Task: estimate the DFT-r2SCAN result for TlAu₃S₂ (space group No. 46).
Answer: total magnetic moment per atom 0.0 μB per atom

Q: What does DFT-r2SCAN give for LiAl₂PS₂ (space group No. 36)?
A: The total magnetic moment per atom is 0.0 μB per atom.

Task: estimate the DFT-r2SCAN result for Nb₄As₃Se (space group No. 187).
Answer: modulus of rigidity 106 GPa and elastic modulus 262 GPa

Q: What does DFT-r2SCAN give for Be₂B₂O₅ (space group No. 8) (temperature: 300)?
A: The maximum directional lattice thermal conductivity at 300 K from the Boltzmann transport equation with r2SCAN is 158.32 W m⁻¹ K⁻¹, the average LTC at 300 K excluding isotope scattering, from r2SCAN Boltzmann transport calculations is 105.26 W m⁻¹ K⁻¹, the four-phonon (4ph) share of scattering among the phonons responsible for heat transport at 300 K from the Peierls–Boltzmann equation in r2SCAN is 2.0 %, the mean free path above which phonons carry half of the heat at 300 K (Boltzmann transport, r²SCAN) is 93.0 nm, the κ_lat along the a axis at 300 K from the phonon Boltzmann equation in r2SCAN is 76.43 W m⁻¹ K⁻¹ and the lattice thermal conductivity along the b axis at 300 K (BTE, r2SCAN) is 158.32 W m⁻¹ K⁻¹.

Q: What does DFT-r2SCAN give for K2SnSi3O9·H2O (space group P212121)?
A: The compression modulus is 54 GPa.

Task: estimate the DFT-r2SCAN result for NaCoAs (space group No. 129).
Answer: average volume per atom 17 A^3/atom

Q: What does DFT-r2SCAN give for the (103) surface of Sc₃As₂Se (space group No. 71)?
A: The surface energy per unit area is 0.7 J/m^2.

Task: estimate the r²SCAN+rVV10 result for the (130) surface of CsGaTe₂ (space group No. 15).
Answer: surface energy per unit area 0.2 J/m^2

Task: estimate the DFT-r2SCAN result for KBe₂Bi₂ (space group No. 139).
Answer: compression modulus 31 GPa

Q: What does DFT-r2SCAN give for ScNb₃O₆ (space group No. 182)?
A: The calculated density is 5.87 g cm⁻³, the decomposition energy (negative if stable) is -42 meV atom⁻¹ and the cohesive energy of the solid is 6.98 eV atom⁻¹.

Task: estimate the DFT-r2SCAN result for Zr4BeB7 (space group Cmm2).
Answer: total magnetic moment per atom 0.0 μB per atom

Q: What does DFT-r2SCAN give for the (151̄) surface of Mg₁₀N (space group No. 12)?
A: The surface energy per unit area is 0.7 J/m^2.

Task: estimate the HSE06+D3 result for molybdenum(IV) selenide (space group No. 194).
Answer: average volume per atom 19 A^3/atom

Task: estimate the r²SCAN+U result for vanadyl arsenate (space group No. 85).
Answer: theoretical Eg^dir 2.62 eV

Task: estimate the r²SCAN with independent particles and HSE06's gap, where absorption reaches 1 per μm result for gamma-gallium monoselenide (remark: by direct transitions alone, 0.34 eV above the indirect gap).
Answer: threshold energy hν for an absorption coefficient of 1 per micron 2.07 eV

Q: What does DFT-HSE06 give for Ge₇P₁₆Se₇ (space group No. 6)?
A: The theoretical Eg^dir is 0.84 eV.

Q: What does DFT-r2SCAN give for the (100) surface of LiIn₂Ga₄ (space group No. 69)?
A: The surface energy per unit area is 0.6 J/m^2.

Task: estimate the DD-r²SCANH with spin-orbit coupling result for Ti₃SnO₈ (space group No. 71).
Answer: theoretical electronic band gap 3.7 eV

Q: What does G0W0 from r²SCAN (with r²SCAN's spin-orbit coupling added) give for t-hafnium(IV) oxide?
A: The theoretical spin-orbit-corrected G0W0 minimum direct gap is 6.85 eV and the theoretical Eg,dir − Eg (G0W0+SOC) is 0.08 eV.

Q: What does r²SCAN+rVV10 give for Cs4HfSe4 (space group P-43n)?
A: The modulus of rigidity is 5 GPa and the elastic modulus is 14 GPa.

Q: What does DFT-r2SCAN give for Ti₅C₄H (space group No. 87)?
A: The total magnetic moment per atom is 0.0 μB per atom.

Task: estimate the r²SCAN+rVV10 result for Ta(AsO₃)(TeO₃) (space group No. 4).
Answer: calculated density 6.06 g cm⁻³, decomposition energy (negative if stable) 27 meV atom⁻¹ and cohesive energy of the solid 5.38 eV atom⁻¹

Q: What does AMSET without the carriers' screening of phonons (r²SCAN's bands fitted to HSE06's, with spin-orbit coupling) give for Rb₄ZnGa₁₂Sb₄P₆ (space group No. 217) (temperature: 600, bands: hse06, carriers: electrons, doping: 19)?
A: The AMSET-predicted Seebeck coefficient α at 600 K for 10¹⁹ cm⁻³ electron doping is -369 μV/K, the AMSET-calculated power factor (PF) at 600 K, maximised over electron concentration is 48.2 μW/(cm K²), the n-type PF_max at 600 K (AMSET, best axis) is 48.2 μW/(cm K²), the AMSET n-type PF_best/PF_worst at 600 K and the optimal doping for the best axis is 1.0 and the ZT at optimal n-type doping (T = 600 K, assumed κL) is 1.51.

Q: What does DFT-r2SCAN give for ScMgRuH₆ (space group No. 216)?
A: The total magnetic moment per atom is 0.0 μB per atom.